Simulation summary

With RPBE, we obtain for bulk diffusion of Ni in fcc Rh (remark: the same calculation in r2SCAN missed its lab check) an Em of the substitutional Ni–Rh vacancy pair of 1.52 eV.